Computed values

Crystal  Symmetry  Case  Theory  Remark  Result
α-quartz SiO2(0001) with a geminal silanol surface concentration of 9.7 × 10¹⁴ cm⁻²  -  C atom (in C2H6Al; bonded to 3 H and Al; one of 2 alike) of the adsorbed product of the step O-H* + AlMe3 → O-AlMe2* + CH4, surface coverage 0.70 nm⁻²  PBEsol ΔSCF on r2SCAN+rVV10 geometries  its lab check passed, but had no case like this; the product may have lower forms  core-level C 1s binding energy (from the vacuum level of the adsorbate-free surface, calibrated to one measured line) 288.67 eV
monoclinic HfO2  P21/c  N on O's site next to Zr on Hf's site, charge 0, spin 1/2, on the O site with 3 Hf at a mean 2.08 Å, about C1 symmetry, nucleus: N with 2 Hf at 2.10 to 2.11 Å and 1 Zr at 2.19 Å, part of the defect and with the most spin  DD-PBE0 on HSE06 geometries  this charge is never the stable one  isotropic ¹⁴N hyperfine coupling a 15.4 MHz; axial ¹⁴N hyperfine coupling b (A∥ = a + 2b) 36.0 MHz; quadrupole coupling eQVzz/h of ¹⁴N 6.61 MHz; net spin on the atom (in its Voronoi cell) 0.841 electrons